Fd-3m Ge(110) on I-42d ZnGeAs2(110) by r2SCAN+rVV10 => interface separation energy 2.10 J m-2, minimum interfacial distance 2.39 Å, interfacial dipole shift 0.0434 eV
Au(111)/Al(111) by r2SCAN+rVV10 => interface separation energy 2.55 J m-2, minimum interfacial distance 2.51 Å, Φ(Au) − Φ(Al) 1.13 eV